| Formula | Symmetry | Theory | Magnetic moment per atom [μB per atom] |
|---|---|---|---|
| As1 Ca3 Li3 P2 | P-62m | r2SCAN | 0.00 |